r2SCAN+rVV10 gives 1T-PtS2 a bulk modulus of 50 GPa. r2SCAN meta-GGA gives Nb2WB2 in P4/mbm a bulk modulus of 286 GPa. r2SCAN+rVV10 gives Y4CSb2 in I4/mmm a bulk modulus of 75 GPa. r2SCAN meta-GGA gives Y3AuO6 in P-1 a bulk modulus of 154 GPa. r2SCAN meta-GGA gives Ni5Ir in P-62m a bulk modulus of 241 GPa. r2SCAN meta-GGA predicts that BaAl2P2 in P2_1/c has a bulk modulus of 49 GPa. r2SCAN meta-GGA predicts that TiCrIr6 in P-6m2 has a bulk modulus of 308 GPa. r2SCAN meta-GGA gives SrLa3Co8P8 in P4/mmm a bulk modulus of 112 GPa.